Computed values

Ge-doped ZnO (P63mc, 6.25% of Zn sites substituted, 2.6×10²¹ cm⁻³), periodic array of neutral dopants, at the undoped r2SCAN lattice, no spin-orbit coupling by TASK on r²SCAN geometries (remark: not checked against measurements; one dopant per cell can't show mixed charge states) -> number of free carriers per dopant atom in the host bands 0.00
Lu-doped In₂O₃ (Ia-3, 6.25% of In sites substituted, 1.9×10²¹ cm⁻³), periodic array of neutral dopants, site beside 6 O, at the undoped r2SCAN lattice, site symmetry 2, no spin-orbit coupling by DFT-r2SCAN (remark: not checked against measurements; another form is close in energy, and other methods may prefer it) -> number of free carriers per dopant atom in the host bands 0.00